Simulation summary

Task: estimate the PET-OMAD-S (machine-learned potential) result for Pt₅Ga (space group No. 65).
Answer: Hill-averaged shear modulus G_H 56.90 GPa, isotropic Young's modulus in the Voigt–Reuss–Hill (VRH) scheme 158.2 GPa, Poisson's ratio (Voigt–Reuss–Hill average) 0.391, v_L (polycrystal) 4.027 km/s, shear sound speed (polycrystalline) 1.706 km/s and Θ_D (elastic) 233.9 K

Task: estimate the PET-OMAD-S (machine-learned potential) result for Ru5Pt3 (space group P-6m2).
Answer: Hill-averaged shear modulus G_H 93.70 GPa, isotropic Young's modulus in the Voigt–Reuss–Hill (VRH) scheme 254.4 GPa, second-order elastic constant C11 509.6 GPa, second-order elastic constant C12 205.2 GPa, second-order elastic constant C13 192.6 GPa and second-order elastic constant C33 482.1 GPa

Task: estimate the EAM (force field) result for PdPtNi₂ (space group No. 123).
Answer: Hill-averaged shear modulus G_H 54.93 GPa, isotropic Young's modulus in the Voigt–Reuss–Hill (VRH) scheme 150.9 GPa, second-order elastic constant C11 248.5 GPa, second-order elastic constant C12 166.1 GPa, second-order elastic constant C13 182.2 GPa and second-order elastic constant C33 225.2 GPa

Q: What does MACE-MPA-0 (machine-learned potential) give for NbNi₂ (space group No. 191)?
A: The Hill-averaged shear modulus G_H is 67.01 GPa, the isotropic Young's modulus in the Voigt–Reuss–Hill (VRH) scheme is 181.8 GPa, the second-order elastic constant C11 is 311.8 GPa, the second-order elastic constant C12 is 171.8 GPa, the second-order elastic constant C13 is 136.8 GPa and the second-order elastic constant C33 is 394.7 GPa.

Q: What does MACE-MPA-0 (machine-learned potential) give for Ba3La4O9 (space group R3)?
A: The Hill-averaged shear modulus G_H is 29.90 GPa, the isotropic Young's modulus in the Voigt–Reuss–Hill (VRH) scheme is 80.26 GPa, the second-order elastic constant C11 is 137.8 GPa, the second-order elastic constant C12 is 74.71 GPa, the second-order elastic constant C13 is 47.42 GPa and the second-order elastic constant C33 is 148.7 GPa.

Task: estimate the PBEsol result for beta-TaNO (space group P21/c).
Answer: Hill-averaged shear modulus G_H 138.2 GPa, isotropic Young's modulus in the Voigt–Reuss–Hill (VRH) scheme 357.9 GPa, Poisson's ratio (Voigt–Reuss–Hill average) 0.295, v_L (polycrystal) 6.571 km/s and shear sound speed (polycrystalline) 3.541 km/s

Task: estimate the PET-OMat-S (machine-learned potential) result for Ag₂CuZn (space group No. 12).
Answer: Hill-averaged shear modulus G_H 27.20 GPa, isotropic Young's modulus in the Voigt–Reuss–Hill (VRH) scheme 74.81 GPa, Poisson's ratio (Voigt–Reuss–Hill average) 0.375, v_L (polycrystal) 3.858 km/s, shear sound speed (polycrystalline) 1.724 km/s and Θ_D (elastic) 231.6 K

Q: What does r2SCAN give for AlNO4 (space group I-4)?
A: The Hill-averaged shear modulus G_H is 30.66 GPa, the isotropic Young's modulus in the Voigt–Reuss–Hill (VRH) scheme is 78.04 GPa, the second-order elastic constant C11 is 110.0 GPa, the second-order elastic constant C12 is 11.88 GPa and the second-order elastic constant C13 is 48.89 GPa.

Task: estimate the PET-MAD-S 1.6 (machine-learned potential) result for La₂InTe (space group No. 63).
Answer: Hill-averaged shear modulus G_H 26.06 GPa, isotropic Young's modulus in the Voigt–Reuss–Hill (VRH) scheme 68.48 GPa, Poisson's ratio (Voigt–Reuss–Hill average) 0.314, v_L (polycrystal) 3.828 km/s, shear sound speed (polycrystalline) 1.994 km/s and Θ_D (elastic) 207.2 K

Q: What does PET-OMAD-S (machine-learned potential) give for In₂AlBAs₄ (space group No. 38)?
A: The Hill-averaged shear modulus G_H is 32.79 GPa, the isotropic Young's modulus in the Voigt–Reuss–Hill (VRH) scheme is 84.81 GPa, the Poisson's ratio (Voigt–Reuss–Hill average) is 0.293, the empirically predicted hardness H_V is 4.951 GPa, the v_L (polycrystal) is 4.659 km/s and the shear sound speed (polycrystalline) is 2.519 km/s.

Task: estimate the PET-OMAD-S (machine-learned potential) result for ordered In₀.₂₅Al₀.₇₅Sb (space group No. 115).
Answer: Hill-averaged shear modulus G_H 26.42 GPa, isotropic Young's modulus in the Voigt–Reuss–Hill (VRH) scheme 67.12 GPa, second-order elastic constant C11 90.96 GPa, second-order elastic constant C12 19.94 GPa, second-order elastic constant C13 36.50 GPa and second-order elastic constant C33 70.49 GPa

Task: estimate the EAM (force field) result for Au₅Pb (space group No. 155).
Answer: Hill-averaged shear modulus G_H 6.93 GPa, isotropic Young's modulus in the Voigt–Reuss–Hill (VRH) scheme 20.38 GPa, second-order elastic constant C11 118.0 GPa, second-order elastic constant C12 113.6 GPa, second-order elastic constant C13 109.5 GPa and second-order elastic constant C33 182.9 GPa

Task: estimate the PET-MAD-S 1.6 (machine-learned potential) result for NbRu₂Cu (space group No. 225).
Answer: Hill-averaged shear modulus G_H 72.68 GPa, isotropic Young's modulus in the Voigt–Reuss–Hill (VRH) scheme 194.9 GPa, second-order elastic constant C11 275.9 GPa, second-order elastic constant C12 168.4 GPa, second-order elastic constant C44 88.91 GPa and Poisson's ratio (Voigt–Reuss–Hill average) 0.341

Task: estimate the PBEsol result for RbCsPtC₂ (space group No. 156).
Answer: Hill-averaged shear modulus G_H 16.47 GPa, isotropic Young's modulus in the Voigt–Reuss–Hill (VRH) scheme 43.34 GPa, second-order elastic constant C11 36.40 GPa, second-order elastic constant C12 19.37 GPa and second-order elastic constant C13 10.80 GPa

Q: What does SevenNet-0 (machine-learned potential) give for CaLa₂AlO (space group No. 123)?
A: The Hill-averaged shear modulus G_H is 25.81 GPa, the isotropic Young's modulus in the Voigt–Reuss–Hill (VRH) scheme is 68.08 GPa, the second-order elastic constant C11 is 108.4 GPa, the second-order elastic constant C12 is 49.91 GPa, the second-order elastic constant C13 is 41.72 GPa and the second-order elastic constant C33 is 85.64 GPa.

Q: What does SevenNet-l3i5+D3(BJ) (machine-learned potential) give for HfPtO₄ (space group No. 109)?
A: The Hill-averaged shear modulus G_H is 65.23 GPa, the isotropic Young's modulus in the Voigt–Reuss–Hill (VRH) scheme is 178.6 GPa, the second-order elastic constant C11 is 429.3 GPa, the second-order elastic constant C12 is 29.79 GPa, the second-order elastic constant C13 is 195.5 GPa and the second-order elastic constant C33 is 372.7 GPa.

Task: estimate the PET-OMat-S+D3(BJ) (machine-learned potential) result for CaFeOTe (space group No. 11).
Answer: Hill-averaged shear modulus G_H 42.70 GPa, isotropic Young's modulus in the Voigt–Reuss–Hill (VRH) scheme 102.1 GPa, maximum zone-centre phonon frequency ω_max of the modelled cell 515.8 cm-1, Poisson's ratio (Voigt–Reuss–Hill average) 0.195, v_L (polycrystal) 4.811 km/s and shear sound speed (polycrystalline) 2.960 km/s

Q: What does LDA give for CsZnAs (space group No. 187)?
A: The Hill-averaged shear modulus G_H is 24.11 GPa, the isotropic Young's modulus in the Voigt–Reuss–Hill (VRH) scheme is 59.74 GPa, the second-order elastic constant C11 is 91.00 GPa, the second-order elastic constant C12 is 31.43 GPa and the second-order elastic constant C13 is 13.27 GPa.

Q: What does SevenNet-l3i5 (machine-learned potential) give for ZrNb₃C₄ (space group No. 139)?
A: The Hill-averaged shear modulus G_H is 161.7 GPa, the isotropic Young's modulus in the Voigt–Reuss–Hill (VRH) scheme is 404.7 GPa, the second-order elastic constant C11 is 581.1 GPa, the second-order elastic constant C12 is 120.0 GPa, the second-order elastic constant C13 is 111.3 GPa and the second-order elastic constant C33 is 592.9 GPa.

Q: What does SevenNet-l3i5 (machine-learned potential) give for CsK₂Br₃ (space group No. 71)?
A: The Hill-averaged shear modulus G_H is 4.70 GPa, the isotropic Young's modulus in the Voigt–Reuss–Hill (VRH) scheme is 12.44 GPa, the ΔE relative to P-3m1 is 8.20 meV/atom, the Poisson's ratio (Voigt–Reuss–Hill average) is 0.324, the v_L (polycrystal) is 2.473 km/s and the shear sound speed (polycrystalline) is 1.262 km/s.

Task: estimate the PET-MAD-S 1.6+D3(BJ) (machine-learned potential) result for CsMgH₂F (space group No. 123).
Answer: Hill-averaged shear modulus G_H 36.24 GPa, isotropic Young's modulus in the Voigt–Reuss–Hill (VRH) scheme 86.20 GPa, second-order elastic constant C11 67.46 GPa, second-order elastic constant C12 31.83 GPa, second-order elastic constant C13 30.15 GPa and second-order elastic constant C33 103.4 GPa

Task: estimate the PBEsol result for ordered CdS₀.₂Se₀.₄Te₀.₄ (space group No. 160).
Answer: Hill-averaged shear modulus G_H 14.61 GPa, isotropic Young's modulus in the Voigt–Reuss–Hill (VRH) scheme 39.78 GPa, second-order elastic constant C11 71.23 GPa, second-order elastic constant C12 37.51 GPa, second-order elastic constant C13 33.64 GPa and second-order elastic constant C33 77.48 GPa

Q: What does PET-MAD-S 1.6 (machine-learned potential) give for FrCs3Pt2H4 (space group Amm2)?
A: The Hill-averaged shear modulus G_H is 5.18 GPa, the isotropic Young's modulus in the Voigt–Reuss–Hill (VRH) scheme is 13.76 GPa, the maximum zone-centre phonon frequency ω_max of the modelled cell is 1987 cm-1, the Poisson's ratio (Voigt–Reuss–Hill average) is 0.327, the v_L (polycrystal) is 1.798 km/s and the shear sound speed (polycrystalline) is 0.911 km/s.

Task: estimate the PET-OMat-S (machine-learned potential) result for ScTi₅W₂Zn₄ (space group No. 139).
Answer: Hill-averaged shear modulus G_H 47.37 GPa, isotropic Young's modulus in the Voigt–Reuss–Hill (VRH) scheme 124.6 GPa, maximum zone-centre phonon frequency ω_max of the modelled cell 273.1 cm-1, Poisson's ratio (Voigt–Reuss–Hill average) 0.315, v_L (polycrystal) 4.777 km/s and shear sound speed (polycrystalline) 2.483 km/s

Q: What does PBEsol give for RuAgZnSn (space group No. 216) (remark: doubtful: differences from other cells or methods may come from unequal k-meshes, smearings or other settings)?
A: The Hill-averaged shear modulus G_H is 21.09 GPa, the isotropic Young's modulus in the Voigt–Reuss–Hill (VRH) scheme is 60.39 GPa, the second-order elastic constant C11 is 149.9 GPa, the second-order elastic constant C12 is 145.6 GPa and the second-order elastic constant C44 is 60.25 GPa.

Q: What does SevenNet-0 (machine-learned potential) give for Al₂CO (aluminum monoxycarbide) (space group No. 122)?
A: The Hill-averaged shear modulus G_H is 50.61 GPa, the isotropic Young's modulus in the Voigt–Reuss–Hill (VRH) scheme is 135.1 GPa, the second-order elastic constant C11 is 157.6 GPa, the second-order elastic constant C12 is 124.5 GPa, the second-order elastic constant C13 is 113.2 GPa and the second-order elastic constant C33 is 216.9 GPa.

Task: estimate the PET-OMAD-S (machine-learned potential) result for Hf2TaNb3C4 (space group C2).
Answer: Hill-averaged shear modulus G_H 141.7 GPa, isotropic Young's modulus in the Voigt–Reuss–Hill (VRH) scheme 346.4 GPa, maximum zone-centre phonon frequency ω_max of the modelled cell 672.5 cm-1, mixing energy relative to HfNb₂C₂ and HfTa₂C₂ in the Immm structure -1.913 meV/atom, Poisson's ratio (Voigt–Reuss–Hill average) 0.223 and v_L (polycrystal) 6.115 km/s

Task: estimate the r2SCAN result for SnSi₂ (space group No. 119).
Answer: Hill-averaged shear modulus G_H 48.73 GPa, isotropic Young's modulus in the Voigt–Reuss–Hill (VRH) scheme 119.6 GPa, second-order elastic constant C11 144.8 GPa, second-order elastic constant C12 24.96 GPa and second-order elastic constant C13 48.63 GPa

Task: estimate the MACE-MPA-0 (machine-learned potential) result for SrNiRuGe₂ (space group No. 119).
Answer: Hill-averaged shear modulus G_H 38.92 GPa, isotropic Young's modulus in the Voigt–Reuss–Hill (VRH) scheme 97.97 GPa, second-order elastic constant C11 127.7 GPa, second-order elastic constant C12 31.97 GPa, second-order elastic constant C13 51.51 GPa and second-order elastic constant C33 86.96 GPa

Task: estimate the PBEsol result for Cs₂TlCl₃ (space group No. 71).
Answer: Hill-averaged shear modulus G_H 7.01 GPa, isotropic Young's modulus in the Voigt–Reuss–Hill (VRH) scheme 18.49 GPa, Poisson's ratio (Voigt–Reuss–Hill average) 0.319, v_L (polycrystal) 2.491 km/s and shear sound speed (polycrystalline) 1.286 km/s

Task: estimate the SevenNet-l3i5+D3(BJ) (machine-learned potential) result for Ca₂OsO₆ (space group No. 147).
Answer: Hill-averaged shear modulus G_H 23.94 GPa, isotropic Young's modulus in the Voigt–Reuss–Hill (VRH) scheme 64.85 GPa, second-order elastic constant C11 149.5 GPa, second-order elastic constant C12 66.14 GPa, second-order elastic constant C13 38.95 GPa and second-order elastic constant C33 102.5 GPa

Q: What does MACE-MPA-0 (machine-learned potential) give for Mn₃Co₄Zn (space group No. 166)?
A: The Hill-averaged shear modulus G_H is 88.27 GPa, the isotropic Young's modulus in the Voigt–Reuss–Hill (VRH) scheme is 224.6 GPa, the second-order elastic constant C11 is 311.2 GPa, the second-order elastic constant C12 is 104.8 GPa, the second-order elastic constant C13 is 79.08 GPa and the second-order elastic constant C33 is 331.6 GPa.